CsRbBi₂O₅ (P1, triclinic) | PBEsol+D3(BJ) | computed band gap: 1.33 eV
ordered In₀.₂₅Al₀.₇₅P₀.₅Sb₀.₅(112̄0) surface (P3m1, trigonal), t_film = 10.4 Å | GGA-PBEsol | computed band gap: 0.96 eV
Fe₇Co₂(101̄0) surface (P3̄m1, trigonal), t_film = 3.4 Å | r2SCAN meta-GGA | computed band gap: 0.00 eV
Na3LaAs2 (C2/m) | M06-SX | computed band gap: 1.64 eV